First-principles data

LaHg2 (P6/mmm), -3% biaxial strain in the (0001) plane; DFT (PBEsol) (remark: doubtful); strain-induced change in total energy: 18.62 meV/atom
Ga<sub>3</sub>AlAs<sub>3</sub>Sb (Cm), uniaxially strained by +0.8% along [001]; DFT (PBEsol); strain-induced change in total energy: 0.447 meV/atom; uniaxial stress (tension positive): 0.805 GPa
Sn2GeSiO8 (C2), -1% biaxial strain in the (001) plane; DFT (PBEsol); strain-induced change in total energy: 0.394 meV/atom; mean in-plane stress σ<sub>∥</sub> (positive = tensile): -0.084 GPa
Hf2Zr3MoN6 (Cm), -0.75% biaxial strain in the (100) plane; PET-OMat-S (machine-learned potential); strain-induced change in total energy: 1.940 meV/atom; mean in-plane stress σ<sub>∥</sub> (positive = tensile): -3.563 GPa
cubic BaSnO3 (Pm-3m), -1% uniaxial strain along [111]; CHGNet 0.3.0 (machine-learned potential); strain-induced change in total energy: 0.609 meV/atom; uniaxial stress (tension positive): -1.367 GPa
ordered In<sub>0.625</sub>Ga<sub>0.375</sub>Te (C2), [100], [010] shear strain component = +1.5%; r2SCAN meta-GGA; strain-induced change in total energy: 0.342 meV/atom; shearing stress (τ): 0.229 GPa
Fe<sub>6</sub>CoPt (P4/mmm), under biaxial strain of +2% in the (001) plane; PET-OMat-S (machine-learned potential); strain-induced change in total energy: 5.340 meV/atom; mean in-plane stress σ<sub>∥</sub> (positive = tensile): 3.461 GPa
Mg<sub>2</sub>ZnO<sub>3</sub> (P-3m1), +3% [0001] uniaxial strain, lateral dimensions fixed; rigid-ion Morse (force field); strain-induced change in total energy: 8.239 meV/atom; uniaxial stress (tension positive): 9.275 GPa
Sr<sub>2</sub>MgReO<sub>6</sub> (Fm-3m), [001], [110] shear strain component = +6.75%; PET-OMat-S (machine-learned potential); strain-induced change in total energy: 8.179 meV/atom; shearing stress (τ): 4.710 GPa
TaNbP2 (Imm2), +3% shear strain between [010] and [001]; PET-OMAD-S (machine-learned potential); strain-induced change in total energy: 4.415 meV/atom; shearing stress (τ): 2.998 GPa
alpha-BeBr<sub>2</sub>, uniaxially strained by -1.5% along [001]; PBE+D3(BJ); strain-induced change in total energy: 0.956 meV/atom; uniaxial stress (tension positive): -0.707 GPa
ordered Sn<sub>0.25</sub>Ge<sub>0.125</sub>Si<sub>0.625</sub> (R3m), +2% (100) biaxial strain, out-of-plane dimension fixed; DFT (PBEsol); strain-induced change in total energy: 9.914 meV/atom; mean in-plane stress σ<sub>∥</sub> (positive = tensile): 3.228 GPa
NaAg<sub>3</sub>I<sub>4</sub> (P-43m), under biaxial strain of -1.5% in the (001) plane; PET-MAD-S 1.6 (machine-learned potential); strain-induced change in total energy: 0.388 meV/atom; mean in-plane stress σ<sub>∥</sub> (positive = tensile): -0.127 GPa
Ru<sub>4</sub>IrCu<sub>3</sub>Al<sub>6</sub> (Amm2), +1.5% (001) biaxial strain, out-of-plane dimension fixed; PET-MAD-S 1.6 (machine-learned potential); strain-induced change in total energy: 7.702 meV/atom; mean in-plane stress σ<sub>∥</sub> (positive = tensile): 6.085 GPa
anatase TiO2 (I41/amd), -0.75% uniaxial strain along [001]; PET-OMat-S (machine-learned potential); strain-induced change in total energy: 0.235 meV/atom; uniaxial stress (tension positive): -0.859 GPa
Sr<sub>2</sub>TiSnO<sub>6</sub> (P4mm), under biaxial strain of +0.75% in the (001) plane; DFT-LDA; strain-induced change in total energy: 1.455 meV/atom; mean in-plane stress σ<sub>∥</sub> (positive = tensile): 2.764 GPa
ZrGe<sub>2</sub> (Cmcm), +3.6% [100] uniaxial strain, lateral dimensions fixed; MACE-MPA-0 (machine-learned potential); strain-induced change in total energy: 15.22 meV/atom; uniaxial stress (tension positive): 7.016 GPa
GaSe, freestanding sheet, +1.6% uniaxial strain along the shortest lattice vector, other dimensions fixed; PET-MAD-S 1.6+D3(BJ) (machine-learned potential); strain-induced change in total energy: 1.885 meV/atom; uniaxial membrane stress (negative in compression): 1.210 N/m
HfVO<sub>4</sub> (P2<sub>1</sub>), under biaxial strain of +2% in the (010) plane; PET-OMat-S (machine-learned potential); strain-induced change in total energy: 7.248 meV/atom; mean in-plane stress σ<sub>∥</sub> (positive = tensile): 4.901 GPa
PbAlS<sub>2</sub>F (P4/mmm), [001], [100] shear strain component = +4.5%; rSCAN; strain-induced change in total energy: 6.214 meV/atom; shearing stress (τ): 2.534 GPa
PdSe (P42/m), +3% biaxial strain in the (001) plane, other dimensions held; DFT (PBE); strain-induced change in total energy: 20.76 meV/atom; mean in-plane stress σ<sub>∥</sub> (positive = tensile): 5.087 GPa
ordered Hg<sub>0.8</sub>Zn<sub>0.2</sub>S (R3m), under biaxial strain of -2.4% in the (10-10) plane; DFT (PBE); strain-induced change in total energy: 7.123 meV/atom; mean in-plane stress σ<sub>∥</sub> (positive = tensile): -1.868 GPa
AlInGa2O6 (P-3m1), -0.5% biaxial strain in the (0001) plane; DFT (PBEsol); strain-induced change in total energy: 0.732 meV/atom; mean in-plane stress σ<sub>∥</sub> (positive = tensile): -1.975 GPa
Ta2PdSe6, sheet, +0.8% uniaxial strain in its plane, at right angles to a shortest lattice vector; MACE-MPA-0 (machine-learned potential); strain-induced change in total energy: 0.556 meV/atom; uniaxial membrane stress (negative in compression): 0.616 N/m
NbW<sub>6</sub> (C2/m), under biaxial strain of +1% in the (001) plane; GFN1-xTB (tight binding); strain-induced change in total energy: 6.241 meV/atom; mean in-plane stress σ<sub>∥</sub> (positive = tensile): 5.768 GPa
ZnSnPAs (I2<sub>1</sub>2<sub>1</sub>2<sub>1</sub>), under biaxial strain of -2% in the (001) plane; DFT (PBE); strain-induced change in total energy: 6.077 meV/atom; mean in-plane stress σ<sub>∥</sub> (positive = tensile): -1.972 GPa
ordered CdSe<sub>0.5</sub>Te<sub>0.5</sub> (R-3m), +2.4% (0001) biaxial strain, out-of-plane dimension fixed; PET-MAD-S 1.6 (machine-learned potential); strain-induced change in total energy: 11.11 meV/atom; mean in-plane stress σ<sub>∥</sub> (positive = tensile): 2.758 GPa
NbMoCSi (R3m), under biaxial strain of -1.2% in the (11-20) plane; PET-MAD-S 1.6 (machine-learned potential); strain-induced change in total energy: 3.819 meV/atom; mean in-plane stress σ<sub>∥</sub> (positive = tensile): -3.929 GPa
Co2PtPd2Ni3 (Pmm2), +3% shear strain between [001] and [100]; EAM (force field); strain-induced change in total energy: 3.118 meV/atom; shearing stress (τ): 2.683 GPa
PtNi<sub>3</sub>Ge<sub>4</sub> (Pmc2<sub>1</sub>), +4.5% [100] uniaxial strain, lateral dimensions fixed; WC (remark: doubtful); strain-induced change in total energy: 16.25 meV/atom
MnFeNi<sub>2</sub> (P4/mmm), -3% (001) biaxial strain, out-of-plane dimension fixed; MEAM (force field); strain-induced change in total energy: 25.99 meV/atom; mean in-plane stress σ<sub>∥</sub> (positive = tensile): -12.88 GPa
MnZn<sub>3</sub> (P4/mmm), +2.25% (100) biaxial strain, out-of-plane dimension fixed; DFT (PBE) (remark: doubtful); strain-induced change in total energy: 8.198 meV/atom